Computed values

According to r2SCAN+U linear response, Monte Carlo, RbCoO2 (I-42d) (transition: Néel) has a Néel temperature from linear-response theory of 718 K.